{"compound": "low-density amorphous InGaZnO4 (4.75 g/cm³)", "system": "O atom (bonded to 1 In and 2 Ga; 3.15 Å from the defect) at interstitial H (charge -1; as a hydroxyl; nearest metals Zn at 2.4 Å, Zn at 2.4 Å, Zn at 2.5 Å, Zn at 2.5 Å and Ga at 2.6 Å)", "method": "DFT (r2SCAN)", "remark": "not checked against measurements; a learned potential made the glass; it may ionize in a larger cell; metals trap two of the electrons, and in HSE06 such forms are almost never as stable as charge +1; without the cell's charged background, about 0.2 eV higher per unit of positive charge; with the core hole its sign may differ", "initial-state O 1s core-level shift (CLS) from the mean O binding energy in the defect-free film [eV]": 0.12, "initial-state chemical shift of the O 1s XPS binding energy from the same atom's defect-free value [eV]": -0.16}
{"compound": "amorphous InGaO_x (In/Ga = 1/2)", "system": "O atom (bonded to 1 In and 2 Ga; 3.94 Å from the defect) at an O vacancy holding one H (charge -1; as H on metal; the missing O was bonded to 1 In and 3 Ga; nearest metals In at 2.0 Å, Ga at 2.1 Å, Ga at 2.2 Å, Ga at 2.4 Å and Ga at 3.2 Å)", "method": "DFT (r2SCAN)", "remark": "not checked against measurements; a learned potential made the glass; metals trap two of the electrons, and in HSE06 such forms are almost never as stable as charge +1; without the cell's charged background, about 0.2 eV higher per unit of positive charge; with the core hole its sign may differ", "initial-state O 1s core-level shift (CLS) from the mean O binding energy in the defect-free film [eV]": -0.12, "initial-state chemical shift of the O 1s XPS binding energy from the same atom's defect-free value [eV]": -0.03}
{"compound": "In-Ga-Zn oxide (amorphous, 2:2:1 metal atomic ratio)", "system": "O atom (of a hydroxyl; neighbours In at 2.22 Å (which has 5 O), In at 2.28 Å (6 O), In at 2.42 Å (5 O); H at 0.973 Å; 0.97 Å from the defect) at interstitial H (charge +1; as a hydroxyl; nearest metals In at 2.6 Å, In at 2.8 Å, In at 2.9 Å, In at 3.0 Å and Ga at 3.1 Å)", "method": "DFT (r2SCAN)", "remark": "not checked against measurements; a learned potential made the glass; without the cell's charged background, about 0.2 eV higher per unit of positive charge; with the core hole its sign may differ", "initial-state O 1s core-level shift (CLS) from the mean O binding energy in the defect-free film [eV]": 0.97, "initial-state chemical shift of the O 1s XPS binding energy from the same atom's defect-free value [eV]": 1.30}
{"compound": "amorphous In-Ga-Zn oxide (In:Ga:Zn = 1:1:2)", "system": "O atom (bonded to 2 In, 1 Ga and 1 Zn; 3.20 Å from the defect) at an O vacancy (charge +2; the missing O was bonded to 2 In and 2 Zn; nearest metals Zn at 2.1 Å, In at 2.1 Å, In at 2.5 Å, Zn at 2.7 Å and Zn at 3.3 Å)", "method": "DFT (r2SCAN)", "remark": "not checked against measurements; a learned potential made the glass; without the cell's charged background, about 0.2 eV higher per unit of positive charge; with the core hole its sign may differ", "initial-state O 1s core-level shift (CLS) from the mean O binding energy in the defect-free film [eV]": 0.77, "initial-state chemical shift of the O 1s XPS binding energy from the same atom's defect-free value [eV]": 0.23}
{"compound": "In-Ga-Zn oxide (amorphous, 4:2:3 metal atomic ratio)", "system": "O atom (bonded to 1 In and 2 Zn; 3.53 Å from the defect) at interstitial H (charge +1; as a hydroxyl; nearest metals In at 2.6 Å, In at 2.6 Å, In at 2.7 Å, Ga at 2.8 Å and In at 3.0 Å)", "method": "DFT (r2SCAN)", "remark": "not checked against measurements; a learned potential made the glass; without the cell's charged background, about 0.2 eV higher per unit of positive charge; with the core hole its sign may differ", "initial-state O 1s core-level shift (CLS) from the mean O binding energy in the defect-free film [eV]": 0.00, "initial-state chemical shift of the O 1s XPS binding energy from the same atom's defect-free value [eV]": 0.19}
{"compound": "In-Ga-Zn oxide (amorphous, 5:1:6 metal atomic ratio)", "system": "O atom (bonded to 3 In and 1 Zn; 2.67 Å from the defect) at an O vacancy holding one H (charge +1; as H on metal; the missing O was bonded to 1 In and 3 Zn; nearest metals Zn at 1.8 Å, In at 2.1 Å, Zn at 2.4 Å, Zn at 2.4 Å and In at 3.6 Å)", "method": "DFT (r2SCAN)", "remark": "not checked against measurements; a learned potential made the glass; without the cell's charged background, about 0.2 eV higher per unit of positive charge; with the core hole its sign may differ", "initial-state O 1s core-level shift (CLS) from the mean O binding energy in the defect-free film [eV]": 0.09, "initial-state chemical shift of the O 1s XPS binding energy from the same atom's defect-free value [eV]": 0.09}
{"compound": "amorphous In-Ga-Zn oxide (In:Ga:Zn = 2:1:1)", "system": "O atom (neighbours In at 2.07 Å (which has 5 O), In at 2.11 Å (5 O), In at 2.18 Å (6 O)), defect-free, quenched sample 1", "method": "DFT (r2SCAN)", "remark": "not checked against measurements; a learned potential made the glass", "initial-state O 1s core-level shift (CLS) from the mean O binding energy in the defect-free film [eV]": -0.36}
{"compound": "amorphous In-Ga oxide (In:Ga = 3:1)", "system": "O atom (bonded to 4 In; 3.71 Å from the defect) at an O vacancy (charge +2; the missing O was bonded to 2 In and 1 Ga; nearest metals In at 2.1 Å, Ga at 2.4 Å, In at 2.8 Å, In at 3.1 Å and In at 3.5 Å)", "method": "DFT (r2SCAN)", "remark": "not checked against measurements; a learned potential made the glass; includes a lasting rearrangement of the glass; without the cell's charged background, about 0.2 eV higher per unit of positive charge; with the core hole its sign may differ", "initial-state O 1s core-level shift (CLS) from the mean O binding energy in the defect-free film [eV]": -0.07, "initial-state chemical shift of the O 1s XPS binding energy from the same atom's defect-free value [eV]": 0.06}
{"compound": "In-Ga-Zn oxide (amorphous, 1:3:2 metal atomic ratio)", "system": "O atom (bonded to 2 Ga and 1 Zn; 3.75 Å from the defect) at interstitial H (charge -1; as a hydroxyl; nearest metals Zn at 2.6 Å, In at 2.6 Å, In at 2.7 Å, Ga at 3.0 Å and Ga at 3.1 Å)", "method": "DFT (r2SCAN)", "remark": "not checked against measurements; a learned potential made the glass; metals trap two of the electrons, and in HSE06 such forms are almost never as stable as charge +1; without the cell's charged background, about 0.2 eV higher per unit of positive charge; with the core hole its sign may differ", "initial-state O 1s core-level shift (CLS) from the mean O binding energy in the defect-free film [eV]": -0.09, "initial-state chemical shift of the O 1s XPS binding energy from the same atom's defect-free value [eV]": 0.14}